{"compound": "Al1 Ga1 In1 P3", "space_group": "#156", "method": "GFN1-xTB (tight binding)", "V/N [Å³ per atom]": 23.2}